DFT results

CaLaNi10 in Pmmm, #47 | DFT (r2SCAN) | Bader partial charge averaged over Ca sites: 1.36 e | Bader partial charge averaged over La sites: 1.44 e | Bader partial charge averaged over Ni sites: -0.28 e
BaWS4 in P2_1/c, #14 | r²SCAN+rVV10 | Bader partial charge averaged over Ba sites: 1.55 e | Bader partial charge averaged over W sites: 1.85 e | Bader partial charge averaged over S sites: -0.85 e
Sr3Cu2As4 in C2/m | DFT (r2SCAN) | Bader partial charge averaged over Sr sites: 1.44 e | Bader partial charge averaged over Cu sites: -0.09 e | Bader partial charge averaged over As sites: -1.03 e
C20H36N4O10 in P-1, #2 | r²SCAN+rVV10 | Bader partial charge averaged over C sites: 0.53 e | Bader partial charge averaged over H sites: 0.21 e | Bader partial charge averaged over O sites: -1.26 e | Bader partial charge averaged over N sites: -1.36 e
LaNi2Pt3 in P6/mmm, #191 | DFT (r2SCAN) | Bader partial charge averaged over La sites: 1.71 e | Bader partial charge averaged over Ni sites: 0.12 e | Bader partial charge averaged over Pt sites: -0.65 e
SrTaNbIr2 in I-4m2, #119 | DFT (r2SCAN) | Bader partial charge averaged over Sr sites: 1.35 e | Bader partial charge averaged over Ta sites: 1.22 e | Bader partial charge averaged over Nb sites: 1.18 e | Bader partial charge averaged over Ir sites: -1.88 e
Sr2Ag5Al3 in Ibam | DFT (r2SCAN) | Bader partial charge averaged over Sr sites: 1.39 e | Bader partial charge averaged over Ag sites: -1.05 e | Bader partial charge averaged over Al sites: 0.83 e
K2CaZn2O4 in C2/m, #12 | DFT (r2SCAN) | Bader partial charge averaged over K sites: 0.83 e | Bader partial charge averaged over Ca sites: 1.53 e | Bader partial charge averaged over Zn sites: 1.15 e | Bader partial charge averaged over O sites: -1.37 e
GeSiTe3 in P-31m, #162 | r²SCAN+rVV10 | Bader partial charge averaged over Ge sites: 0.46 e | Bader partial charge averaged over Si sites: 0.68 e | Bader partial charge averaged over Te sites: -0.38 e
ZrV5P3 in P21/m | DFT (r2SCAN) | Bader partial charge averaged over Zr sites: 1.57 e | Bader partial charge averaged over V sites: 0.77 e | Bader partial charge averaged over P sites: -1.81 e
C8H8BrN3O2S in P-1 | r²SCAN+rVV10 | Bader partial charge averaged over C sites: 0.36 e | Bader partial charge averaged over H sites: 0.36 e | Bader partial charge averaged over O sites: -1.23 e | Bader partial charge averaged over N sites: -1.02 e | Bader partial charge averaged over S sites: -0.16 e | Bader partial charge averaged over Br sites: -0.07 e
Ti2NbGa3 in Cmmm, #65 | DFT (r2SCAN) | Bader partial charge averaged over Ti sites: 1.03 e | Bader partial charge averaged over Nb sites: 0.38 e | Bader partial charge averaged over Ga sites: -0.81 e
C11H7Cl2NS in P2_1, #4 | r²SCAN+rVV10 | Bader partial charge averaged over C sites: 0.09 e | Bader partial charge averaged over H sites: 0.07 e | Bader partial charge averaged over N sites: -1.28 e | Bader partial charge averaged over S sites: 0.19 e | Bader partial charge averaged over Cl sites: -0.22 e
La6Ag2C in P21/c | DFT (r2SCAN) | Bader partial charge averaged over La sites: 0.96 e | Bader partial charge averaged over Ag sites: -1.81 e | Bader partial charge averaged over C sites: -2.01 e
AuTi3N2 in P6_3/mmc, #194 | DFT (r2SCAN) | Bader partial charge averaged over Au sites: -1.21 e | Bader partial charge averaged over Ti sites: 1.65 e | Bader partial charge averaged over N sites: -1.87 e
C8H17BrN2 in P21 | r²SCAN+rVV10 | Bader partial charge averaged over C sites: 0.23 e | Bader partial charge averaged over H sites: 0.06 e | Bader partial charge averaged over N sites: -1.02 e | Bader partial charge averaged over Br sites: -0.77 e
La5Fe2Bi in Fmmm, #69 | DFT (r2SCAN) | Bader partial charge averaged over La sites: 0.92 e | Bader partial charge averaged over Fe sites: -1.42 e | Bader partial charge averaged over Bi sites: -1.74 e
KNdTe4 in P4/nbm, #125 | r²SCAN+rVV10 | Bader partial charge averaged over K sites: 0.80 e | Bader partial charge averaged over Nd sites: 1.71 e | Bader partial charge averaged over Te sites: -0.63 e
La3CuO2Se3 in Pnma, #62 | DFT (r2SCAN) | Bader partial charge averaged over La sites: 1.97 e | Bader partial charge averaged over Cu sites: 0.35 e | Bader partial charge averaged over O sites: -1.35 e | Bader partial charge averaged over Se sites: -1.18 e
MnNi3Al4 in P4/mmm, #123 | DFT (r2SCAN) | Bader partial charge averaged over Mn sites: -0.55 e | Bader partial charge averaged over Ni sites: -1.92 e | Bader partial charge averaged over Al sites: 1.58 e
Y5Cu2Au3Al15 in I4mm, #107 | DFT (r2SCAN) | Bader partial charge averaged over Y sites: 1.65 e | Bader partial charge averaged over Cu sites: -2.62 e | Bader partial charge averaged over Au sites: -3.29 e | Bader partial charge averaged over Al sites: 0.46 e
Ir4PdGa5 in P4/mmm | DFT (r2SCAN) | Bader partial charge averaged over Ir sites: -0.90 e | Bader partial charge averaged over Pd sites: -0.50 e | Bader partial charge averaged over Ga sites: 0.82 e
C15H14N2O4 in C2/c, #15 | r²SCAN+rVV10 | Bader partial charge averaged over C sites: 0.42 e | Bader partial charge averaged over H sites: 0.08 e | Bader partial charge averaged over O sites: -1.19 e | Bader partial charge averaged over N sites: -1.29 e
Co2Ni7 in P-31m, #162 | DFT (r2SCAN) | Bader partial charge averaged over Co sites: 0.16 e | Bader partial charge averaged over Ni sites: -0.05 e
C22H13BrO3 in P-1 | r²SCAN+rVV10 | Bader partial charge averaged over C sites: 0.12 e | Bader partial charge averaged over H sites: 0.07 e | Bader partial charge averaged over O sites: -1.18 e | Bader partial charge averaged over Br sites: -0.04 e
Gd4Si3S12 in R3c | DFT (r2SCAN) | Bader partial charge averaged over Gd sites: 1.99 e | Bader partial charge averaged over Si sites: 2.71 e | Bader partial charge averaged over S sites: -1.34 e
Nb2PtAl in P4/mmm | DFT (r2SCAN) | Bader partial charge averaged over Nb sites: 0.65 e | Bader partial charge averaged over Pt sites: -2.33 e | Bader partial charge averaged over Al sites: 1.03 e
lanthanum fluoride selenide in P6_3/mmc, #194 | r²SCAN+rVV10 | Bader partial charge averaged over La sites: 2.06 e | Bader partial charge averaged over Se sites: -1.25 e | Bader partial charge averaged over F sites: -0.81 e
Ca2Cu2Zn15 in R-3m | DFT (r2SCAN) | Bader partial charge averaged over Ca sites: 1.36 e | Bader partial charge averaged over Cu sites: -0.20 e | Bader partial charge averaged over Zn sites: -0.16 e
TiTaB4 in P6/mmm | DFT (r2SCAN) | Bader partial charge averaged over Ti sites: 1.51 e | Bader partial charge averaged over Ta sites: 1.53 e | Bader partial charge averaged over B sites: -0.76 e
NiAu2F8 in P21/c | r²SCAN+U | Bader partial charge averaged over Ni sites: 1.55 e | Bader partial charge averaged over Au sites: 1.58 e | Bader partial charge averaged over F sites: -0.59 e
InGa3Sn in P-1, #2 | DFT (r2SCAN) | Bader partial charge averaged over In sites: 0.20 e | Bader partial charge averaged over Ga sites: -0.06 e | Bader partial charge averaged over Sn sites: -0.01 e